Simulation summary

Task: estimate the HSE06 result for Co adatom on free-standing monolayer black phosphorus (remark: the same atoms are lower as another defect; such sites, shapes and spins missed their lab check).
Answer: out-of-plane height of Co above the monolayer's outer atomic plane in the 0 charge state 1.28 Å, Bader charge of the Co atom in charge state 0 0.39 e, total spin moment, charge state -1 2 Bohr magnetons, distance from Co to the nearest P atom, charge state q = -1 2.30 Å and Bader charge of the Co atom in charge state -1 0.43 e